Relaxed structures from a DFT study of the ligand transfer Cl* + Al(CH3)3 → CH3* + AlCl(CH3)2, which hands CH3 to a top Zn atom (originally bonded to 4 Cl) on δ-ZnCl2(100)

They can include metastable forms and reference structures, such as a clean host or a free molecule. Learned potentials proposed many of the starting structures, and made any amorphous part.

A slab (AlC3Cl48H9Zn24), relaxed in r2SCAN+rVV10 with the first 25 atoms held:
85
Lattice="14.2558 0 0 6.3256 12.7756 0 0 0 27.5" pbc="T T F"
Cl 6.195 4.799 6
Cl 2.006 2.344 6.452
Cl 12.91 4.214 7.251
Cl 17.442 6.959 7.283
Cl 15.6 10.086 7.442
Zn 5.166 5.854 7.519
Cl 10.482 6.869 7.508
Cl 8.412 10.094 7.647
Cl 7.174 0.684 7.755
Zn 14.795 3.113 7.763
Cl 14.066 0.387 8.644
Zn 17.054 8.763 8.643
Zn 15.07 12.024 8.581
Zn 12.102 5.801 8.713
Zn 9.831 8.683 8.748
Cl 10.554 0.621 8.873
Cl 4.771 3.65 9.021
Cl 8.427 3.988 9.052
Cl 6.236 7.026 9.148
Cl 18.858 10.069 9.106
Zn 7.963 11.846 9.054
Zn 6.776 2.445 9.185
Cl 13.71 7.322 9.242
Cl 11.514 10.148 9.256
Cl 3.399 0.429 9.473
Zn 18.572 12.206 9.775
Cl 15.344 3.519 9.917
Zn 3.102 2.54 10.226
Zn 7.902 5.889 10.198
Zn 13.253 9.255 10.389
Cl 11.494 4.562 10.534
Cl 16.643 7.653 10.616
Cl 14.674 11.067 10.585
Cl 9.343 7.586 10.697
Cl 7.492 10.648 10.932
Cl 6.319 1.294 11.102
Cl 18.739 12.655 11.998
Cl 7.144 5.104 12.205
Cl 5.55 8.366 12.303
Cl 9.404 2.191 12.388
Cl 3.598 3.049 12.4
Cl 14.556 5.642 12.376
Cl 10.784 11.544 12.453
Zn 12.383 5.037 12.569
Zn 17.565 8.188 12.613
Cl 13.425 9.001 12.654
Zn 8.563 11.305 12.81
Zn 7.306 1.677 13.106
Cl 16.541 10.06 13.348
Cl 1.166 0.436 13.404
Cl 11.021 6.544 13.61
Cl 12.639 3.165 13.83
Zn 18.105 11.572 13.931
Zn 2.725 1.905 14.164
Cl 17.482 6.58 14.23
Cl 8.578 9.511 14.209
Cl 13.797 12.447 14.206
Zn 10.559 2.411 14.32
Zn 6.465 8.675 14.337
Zn 7.596 4.88 14.442
Zn 15.474 5.531 14.445
Zn 12.572 7.961 14.465
Zn 11.667 11.786 14.535
Cl 6.3 2.992 14.66
Cl 10.897 0.402 15.323
Cl 5.331 10.444 15.269
Cl 15.941 3.525 15.426
Cl 4.003 0.575 15.541
Cl 9.484 4.084 15.473
Cl 6.787 6.726 15.515
Cl 14.02 6.766 15.74
Cl 11.756 9.76 15.694
H 15.114 10.34 15.834
C 15.17 10.11 16.902
H 15.611 9.114 16.995
H 6.644 0.029 17.193
H 15.885 10.826 17.323
Al 13.433 10.305 17.793
C 12.713 12.119 18.006
H 11.628 12.145 18.139
H 12.919 7.862 18.485
C 12.709 8.855 18.893
H 13.14 12.564 18.913
H 11.628 8.931 19.039
H 13.159 8.877 19.892
